First-principles data

| Compound | Space group | Functional | Average volume per atom [Å³/atom] |
|---|---|---|---|
| CaGa2Si2As2 | R-3m, rhombohedral | r2SCAN+rVV10 | 21.8 |
| Co2Zn | I4/mmm | r²SCAN | 11.7 |